Crystal & Symmetry & Method & Result & measured \\
\hline
cubic LuCu3Fe4O12 & Im-3, no. 204 & r2SCAN+U & density ρ 6.53 g/cm^3; energy relative to the most stable decomposition products 43 meV/atom & - \\
orthorhombic CuPdPtS3 & Imm2, no. 44 & r2SCAN & density ρ 6.99 g/cm^3; energy relative to the most stable decomposition products 22 meV/atom; atomization energy per atom 4.17 eV/atom; N(EF) 0.35 per eV per atom & - \\
tetragonal Sr2CoO3Cl & I4mm, no. 107 & r2SCAN+U & density ρ 4.45 g/cm^3; energy relative to the most stable decomposition products 28 meV/atom & - \\
tetragonal WReB & P4/mbm, no. 127 & r2SCAN & density ρ 17.77 g/cm^3; energy relative to the most stable decomposition products 43 meV/atom; atomization energy per atom 7.48 eV/atom; N(EF) 0.47 per eV per atom & - \\
monoclinic Li3BaMg & C2, no. 5 & r2SCAN & density ρ 2.00 g/cm^3; energy relative to the most stable decomposition products 21 meV/atom; atomization energy per atom 1.70 eV/atom; N(EF) 0.59 per eV per atom & - \\
orthorhombic VCrP & Pnma, no. 62 & PBE & density ρ 6.15 g/cm^3; energy relative to the most stable decomposition products -16 meV/atom; atomization energy per atom 4.98 eV/atom; N(EF) 0.93 per eV per atom & - \\
hexagonal SrRh3Ga2 & P6/mmm, no. 191 & r2SCAN & density ρ 8.40 g/cm^3; energy relative to the most stable decomposition products -32 meV/atom; atomization energy per atom 4.67 eV/atom; N(EF) 0.44 per eV per atom & - \\
trigonal SnCl2 & P31m, no. 157 & optB86b-vdW & density ρ 4.06 g/cm^3 & SnCl2 (Pnma): density = 3.95 g/cm³ (given as specific gravity) \\
CeBC & Cmcm & r2SCAN & density ρ 6.62 g/cm^3; atomization energy per atom 6.40 eV/atom; N(EF) 0.56 per eV per atom & - \\
Ni2ZnAl2 & P-3m1 & r2SCAN & density ρ 5.82 g/cm^3; energy relative to the most stable decomposition products 99 meV/atom; atomization energy per atom 4.04 eV/atom; N(EF) 0.39 per eV per atom & - \\
tetragonal MnThV2O8 & I-4m2, no. 119 & r2SCAN+U & density ρ 5.26 g/cm^3; energy relative to the most stable decomposition products 1 meV/atom & - \\
hexagonal LaCoNi4 & P6/mmm, no. 191 & r2SCAN & density ρ 8.53 g/cm^3; energy relative to the most stable decomposition products 63 meV/atom; atomization energy per atom 4.69 eV/atom; N(EF) 0.95 per eV per atom & - \\
monoclinic YMnNi & P2_1/m, no. 11 & r2SCAN & density ρ 6.01 g/cm^3; atomization energy per atom 4.25 eV/atom; N(EF) 0.529 per eV per atom & - \\
tetragonal LiDySb2 & P4/nmm, no. 129 & r2SCAN & density ρ 7.02 g/cm^3; energy relative to the most stable decomposition products 22 meV/atom; N(EF) 0.20 per eV per atom & - \\
HoRhSn & P-62m & r2SCAN & density ρ 10.36 g/cm^3; energy relative to the most stable decomposition products -90 meV/atom; N(EF) 0.58 per eV per atom & - \\
PbThF6 & Pc & r2SCAN+rVV10 & density ρ 8.39 g/cm^3; atomization energy per atom 5.65 eV/atom & - \\